First-principles data

1. SiO2 film on Si3N4, Si atom (bonded to 1 O at 1.62 Å and 3 N at 1.68 to 1.77 Å; bonded to the added O; 2.2 Å into the amorphous Si3N4 from the interface) at interstitial O (charge 0; 2.4 Å into the amorphous Si3N4 from the interface) in a stack: PBEsol ΔSCF on HSE06 geometries (remark: atoms' shifts narrowly missed their lab check; one small model of the interface; atoms move off their sites; the frozen core made Si's shifts 12% too large in test molecules) Si 2p XPS peak shift toward higher binding energy from the average position inside the amorphous Si3N4 before the defect is introduced 0.49 eV, silicon 2p chemical shift excluding final-state screening, referred to the average photoemission line inside the amorphous Si3N4 film without the defect 0.26 eV, final-state contribution to the Si 2p core-level shift relative to the mean line inside defect-free amorphous Si3N4 0.23 eV
2. Al2O3 on the As-terminated In0.5Ga0.5As(001) surface, As atom (bonded to 1 As at 2.44 Å, 1 Al at 2.46 Å, 1 Ga at 2.60 Å and 1 In at 2.70 Å; 4.3 Å from the defect's centre; 1.2 Å into the In0.5Ga0.5As from the interface) at a regular As-As bond with added 2 H (charge +2; 1.1 Å into the In0.5Ga0.5As from the interface) in a stack: HSE06 ΔSCF (remark: atoms' shifts narrowly missed their lab check; one small model of the interface; the alloy is an ordered stand-in; atoms move off their sites) As 3d core-level shift relative to the mean binding energy inside defect-free In0.5Ga0.5As 1.02 eV
3. hydroxylated α-Al2O3(0001) with a bridging OH density of 15.3 nm⁻², band of the symmetric Hf-O stretch of O bonded to C and Hf (mixed with the motion of the slab's own bonds; one mode per cell) at the reacting site after the step O-H* + Hf(OMe)4 → O-Hf(OMe)3* + MeOH, 1.4 nm² supercell: rev-vdW-DF2 (remark: such values missed their lab check in r2SCAN+rVV10; the product may have lower forms; less sure, as it couples to atoms that were held) harmonic vibrational frequency 454 cm^-1
4. reaction Al(N(CH3)2)(Me-amd)* → Al(Me-amd)* + N(CH3)2* on Al-terminated Ni2Al3(10-11), Me-amd: N,N'-dimethylacetamidinate: r²SCAN+rVV10//rev-vdW-DF2 (remark: the same calculation in rev-vdW-DF2 missed its lab check) barrier height from the adsorbed reactant to the transition state 0.81 eV
5. molybdenum mononitride in No. 62, helium at an interstitial site (He(i)), energetically preferred site, He with 4 N and 3 Mo neighbors: r2SCAN (remark: rough, from a coarse k-mesh) V_rel 6.0 Å³
6. m-hafnia, zirconium–tungsten complex (ZrHf–WHf), charge 0, spin 1, about C1 symmetry, nucleus: Zr with 7 O at 2.04 to 2.27 Å, part of the defect, 3.91 Å from the atom with the most spin: DD-PBE0 on HSE06 geometries (remark: hardly checked against measurements for such a metal; the isotropic part lacks core polarization) axial hyperfine parameter b of ⁹¹Zr (defined by A∥ = a + 2b) 0.31 MHz
7. amorphous SiOCN with 11% H (modelled as Si40O40N18C10H14), reaction Si-N + CH3OH → Si-OCH3 + H-N of one molecule with one Si-N bond, at one 1.74 Å bond picked for a low transition state, with the attacked Si bonded to 1 O and 3 N, and the leaving N to 3 Si at angles of 110° and 115° to the bond, in the product: r²SCAN+rVV10 (remark: the glass is a bond-switching model; the attacked bond doesn't fully break) q_Bader(attacked Si) 3.16 e, QTAIM charge of the leaving N atom -2.06 e, AIM charge on the oxygen atom from the reactant molecule -1.37 e, q_Bader(transferred H) 0.51 e
8. decomposition of Si3H8* to SiH3SiH2SiH2* + H* over silicon-terminated TaSi2(10-12) with preadsorbed chlorine (9.2 atoms/nm²), 1.53 nm² surface supercell: optB88-vdW//rev-vdW-DF2 (remark: the same calculation in rev-vdW-DF2 missed its lab check on clean surfaces' barriers; the surface itself rearranges; an adsorbed state may be short-lived; it may split as it lands; the layer has a lower arrangement that the search missed; the layer rearranges into a higher form than its reference, and a lower one may exist; may include a further rebuilding of the surface; the layer is metastable; getting through the layer probably has a higher barrier) barrier height from the adsorbed reactant to the transition state 1.12 eV
9. Al7BN8 in No. 8, carbon substituting for aluminum (CAl), chemically ordered alloy, 4b site, 4 N neighbors, mean bond length 1.90 Å: HSE06 (remark: the host's gap may be too narrow; this method missed its lab check) E(1−/3−) - E_VBM 4.36 eV, E_CBM - E(1−/3−) 0.69 eV
10. hydroxylated rutile SnO2(110) (OH_t 4.7 nm⁻², OH_br 4.7 nm⁻²), C atom (in C4H10Ga; bonded to 3 H and C; one of 2 alike) of the adsorbed product of the step O-H* + GaEt3 → O-GaEt2* + C2H6, adsorbate coverage of 0.78 per nm²: r²SCAN ΔSCF on r²SCAN+rVV10 geometries (remark: not checked against measurements; the product may have lower forms) C 1s core-level shift with respect to C bound to 3 H and one C in gas-phase triethylgallium -0.83 eV, initial-state part of the C 1s shift (relative to C bonded to 3 H and C in gaseous GaEt3) 0.15 eV, screening contribution to the C 1s CLS vs. C bonded to 3 H and C in gas-phase triethylgallium -0.98 eV
11. amorphous Ga-Zn mixed oxide with a molar Ga-to-Zn ratio of 1:5, O atom (bonded to 4 Zn at 1.95 to 2.03 Å), no defects, quench #5: LAK on r²SCAN geometries (remark: such values missed their lab check; a learned potential made the glass; the sign means little, as η is near 1) ¹⁷O quadrupolar coupling constant C_Q 1.56 MHz
12. MoO2(acac)2 adsorbed on Mo(321), acac: acetylacetonate: optB88-vdW//rev-vdW-DF2 (remark: the same calculation in rev-vdW-DF2 missed its lab check; some starts fell apart, so it may be short-lived) E_form using solid Mo and CH4, H2O and H2 gases as references 2.66 eV
13. HZO in No. 7, vacancy–tungsten complex (VO–WHf), polar orthorhombic phase, Hf and Zr in alternate (001) planes, charge +1, spin 1/2, on the O site with 2 Hf and 2 Zr at a mean 2.19 Å, about C1 symmetry, nucleus: Zr with 6 O at 2.06 to 2.23 Å, 3.41 Å from the atom with the most spin: DD-PBE0 on HSE06 geometries (remark: not checked against measurements) e²qQ/h (⁹¹Zr) -49.5 MHz
14. unpassivated clean InP(110) surface, reaction Ga(C2H5)3(g) → Ga(C2H5)2* + C2H5* (dissociative adsorption; Ga(C2H5)2 goes to the P atom and C2H5 to the In atom) at two top atoms that face each other across a trough (bare In and bare P), surface cell area 1.47 nm²: r²SCAN+rVV10 ZPE correction to the activation barrier, relative to the adsorbed state -0.03 eV, difference in zero-point energy between the transition state and the separated reactants -0.03 eV, ΔE_ZPE of adsorption, prior to reaction 0.00 eV, ZPE correction to the reaction energy, separated reactants → product 0.00 eV
15. a 5-atom Sb cluster on bare MgO(100), unreacted with the surface: r²SCAN+rVV10 (remark: this method missed its lab check; the flat form isn't level) heaped or upright form energy, taken relative to the flat-lying form -0.46 eV
16. reaction Pt(MeCp)(CH3)* → Pt(MeCp)* + CH3* on Pt(111): harmonic transition-state theory on r²SCAN+rVV10//rev-vdW-DF2 (remark: the same calculation in rev-vdW-DF2 missed its lab check on barriers; an adsorbate's ring lies on the surface, and has nearly left its metal) decadic logarithm of the forward rate coefficient in s⁻¹ at 200 °C 7.0, decadic logarithm of the forward rate coefficient in s⁻¹ at 300 °C 8.0, decadic logarithm of the forward rate coefficient in s⁻¹ at 400 °C 8.7
17. (CH3)2NNH2 on Ru(0001) in the presence of preadsorbed acac (2.5 ligands/nm²), 1.59 nm² cell, acac: acetylacetonate: rev-vdW-DF2 net atoms-in-molecules (AIM) charge of the adsorbate 0.21 e, ΔWF on adsorption -0.69 eV, maximum harmonic vibrational wavenumber of the adsorbate 3284 cm^-1
18. gallium arsenide, silicon–beryllium complex (SiGa–BeGa), charge 0, Cs symmetry, local vibrational mode: the highest of 6: RPBE at r²SCAN's lattice ω_harm (64-site cell, 1 k-point) 523 cm^-1
19. bare, unpassivated (001) surface of the monoclinic polymorph of ZrO2, surface Zr atom (bonded to 6 O; 0.9 Å below the adsorbate-free surface's top heavy atom) beside reacted SiMe3Cl (split into C3H9Si (on O) and Cl (on Zr)), adsorbate coverage of 0.93 per nm²: r²SCAN ΔSCF on r²SCAN+rVV10 geometries (remark: its lab check passed, but had no case like this; the surface is metastable, as it has a lower form; its calibration, in a metal, may not carry over; other products may be lower; less sure for a transition metal in a compound) binding energy Eb of the zirconium 3d5/2 level with respect to the vacuum level of the surface without adsorbates (calibrated to one measured line) 187.24 eV
20. gallium nitride, calcium–aluminum complex (CaGa–AlGa), charge -1, atom: Ca with 4 N at 2.22 to 2.24 Å, part of the defect: HSE06 ΔSCF on r²SCAN geometries (remark: such values missed their lab check, which had only other elements) Ca 2p core-level binding energy shift relative to substitutional Ca on the Ga site in charge state -1 0.03 eV
21. CH2CH2I(ads) on CH2CHCH2-precovered Rh(111) with a CH2CHCH2 areal density of 3.0 × 10^14 cm⁻², 1.01 nm² surface supercell: rev-vdW-DF2 (remark: the layer rearranges into a higher form than its reference, and a lower one may exist; an adsorbed state may be short-lived) d_min(C–Rh), adsorbate C to surface Rh 2.13 Å, d_min(I–Rh), adsorbate I to surface Rh 2.65 Å, length of the longest C-H bond within the adsorbed species 1.11 Å, d(C–C) in the adsorbate 1.47 Å, length of the C–I bond in the adsorbed state 2.34 Å
22. amorphous In-Zn mixed oxide with a molar In-to-Zn ratio of 5:1, In atom (bonded to 5 O; 3.52 Å from the defect) at an O vacancy (charge +2; the missing O was bonded to 3 In; nearest metals In at 2.3 Å, In at 2.4 Å, In at 2.4 Å, In at 3.2 Å and In at 3.5 Å): HSE06 on r²SCAN geometries (remark: such values missed their lab check, which had only other elements; a learned potential made the glass; the sign means little, as η is near 1) nuclear quadrupole interaction constant C_Q(¹¹⁵In) -302 MHz
23. Ge dangling bond with two Ge and one Si back-bond near the SiO2/Si0.25Ge0.75(001) interface, the Si0.25Ge0.75 relaxed, 0.5 Å into the Si0.25Ge0.75 from interface 2, total charge 0, reaction: Ge-H + HF → Ge-F + H2: HISS (remark: one path at one site in one model; the products have a lower arrangement; not checked against measurements) product-state energy referenced to the isolated neutral passivated defect and gaseous HF 0.58 eV
24. amorphous In-Ga mixed oxide with a molar In-to-Ga ratio of 1:2, Ga atom (bonded to 5 O at 1.87 to 2.13 Å), no defects, quench #3: LAK on r²SCAN geometries (remark: such values missed their lab check; a learned potential made the glass) ⁷¹Ga NMR quadrupolar coupling parameter C_Q -17.8 MHz